[PET-OMat-S (machine-learned potential)] FePtPd (space group P3m1) (remark: not the ground state): cell volume per atom = 14.5 Å³ per atom